Task: estimate the r²SCAN+D4 result for LaO2 (Amm2).
Answer: theoretical band gap 2.8 eV

Task: estimate the N12 result for the (110) facet of Rh8Ti (I4/mmm, #139) (17.1 Å thick layer).
Answer: theoretical band gap 0.0 eV

Q: What does DFT-HSE06 give for the (100) surface of Ba2SnBi2 (P4/mbm) (16.8 Å film)?
A: The theoretical band gap is 0.0 eV.

Q: What does HSE06+D3 give for TiZrS4 (P2/m, #10)?
A: The theoretical band gap is 1.1 eV.

Task: estimate the DFT-HSE06 result for the (100) surface of Ag2Zn3Ga2 (C2/m) (8.6 Å film).
Answer: theoretical band gap 0.0 eV

Task: estimate the DFT-PBEsol result for a (010)-oriented slab of Mo3Ti (approximately 9 Å thick, {110} in cubic notation, with niobium replacing the outermost titanium).
Answer: theoretical band gap 0.0 eV

Task: estimate the DFT-r2SCAN result for AlGa2AsTe3 (Cm, #8).
Answer: theoretical band gap 0.4 eV

Task: estimate the DFT-PBEsol result for the (100) facet of Sn2Pb2S3Te (P-1, #2) (20.7 Å thick layer) (remark: doubtful: the gap is so narrow that the bands may be crossed or inverted).
Answer: theoretical band gap 0.0 eV

Task: estimate the HSE12 result for the (100) facet of Sn4GeTe5 (I4, #79) (9.8 Å thick layer).
Answer: theoretical band gap 1.2 eV

Task: estimate the DFT-HSE06 result for the (10-10) surface of HfRh3Ge2 (P63/mmc) (7.3 Å film).
Answer: theoretical band gap 0.0 eV

Q: What does HSE12 give for a (100)-oriented slab of Co2ZrP2 (slab thickness of about 7 Å, indexed in the ordered cell, Co atoms nearest the surface replaced with Cu)?
A: The theoretical band gap is 0.0 eV.

Task: estimate the DFT-HSE06 result for SnGe5Se3Te3 (Cm, #8).
Answer: theoretical band gap 0.4 eV

Q: What does SG4 give for Al2HgZn3Ba2Ge2 (C2, #5)?
A: The theoretical band gap is 0.0 eV.

Q: What does HISS give for the (110) facet of PtCaP (Pmc2_1, #26) (3.8 Å thick layer)?
A: The theoretical band gap is 1.0 eV.

Task: estimate the HSE06@PBE result for the (001) facet of Al2Ge2O7 (C2/c, #15) (4.6 Å thick layer).
Answer: theoretical band gap 5.1 eV

Task: estimate the HISS result for Au4Cu4Ge (I4/mmm).
Answer: theoretical band gap 0.0 eV